PET-MAD-S 1.6 (machine-learned potential) predicts that the neutral V_Hf defect (8-fold site) in Hf₂Te₃ (R3̄) (Te-rich limit, 30-atom supercell) has a defect formation enthalpy ΔH_f of -2.23 eV.